| compound | symmetry | method | volume [Å³ per atom] |
|---|---|---|---|
| trigonal Mg2Be4S3Se3 | P3m1 | DFT (PBEsol) | 18.2 |
| SrMoIr | P4/nmm | DFT (PBEsol) | 23.6 |
| tetragonal La2W4SiGe3C2 | I4mm | HSE06 hybrid DFT | 16.7 |
| monoclinic Cd2La2CuAgP4 | Cm | r2SCAN meta-GGA | 22.0 |